## Cd2MnTe3 (P3m1), (01-14) slab
r²SCAN results
surface energy: 0.31 J/m^2

## MgPdTe (F-43m), (100) slab
r²SCAN results
surface energy: 0.67 J/m^2